Calculated properties

PBEsol ΔSCF on r²SCAN+rVV10 geometries predicts that an N atom (in a molecule with no bond to the surface; bonded to H, N and C; donating an H bond to O) of intact adsorbed benzotriazole on α-cristobalite SiO2(101) with 4.9 single silanols per nm² (coverage 0.61 per nm²) (remark: its lab check passed, but had no case like this) has a N 1s binding energy (referenced to the vacuum level of the adsorbate-free surface, calibrated to one measured line) of 406.76 eV. r²SCAN ΔSCF on r²SCAN+rVV10 geometries predicts that a surface N atom (bonded to 3 H and Si; donating an H bond to N; 0.8 Å below the adsorbate-free surface's top heavy atom) beside intact adsorbed SiCl4 on amorphous Si3N4 with 4.3 NH2 and 4.3 NH per nm² (coverage 0.86 per nm²) (remark: its lab check passed, but had no case like this; one small patch, and a learned potential made the glass; the surface is metastable, as it has a lower form; a bond of the surface opens) has a N 1s binding energy (referenced to the vacuum level of the adsorbate-free surface, calibrated to one measured line) of 404.31 eV, a ΔBE(N 1s) vs. the substrate peak of 3.29 eV, a N 1s CLS in the initial-state approximation, relative to the substrate peak of 2.41 eV and a N 1s XPS shift due to final-state effects, measured from the substrate's own peak of 0.88 eV. RPBE ΔSCF on r²SCAN+rVV10 geometries gives an N atom (bonded to Ru of the surface) of reacted NF3 (split into N (on Ru) and 3 × F (on Ru)) on pristine ruthenium (0001) substrate (coverage 0.99 × 10¹⁴ cm⁻²) (remark: its lab check passed, but had no case like this; other products may be lower) an E$_{B}$(N 1s) (E$_{F}$ = 0, calibrated to one experimental line) of 396.87 eV.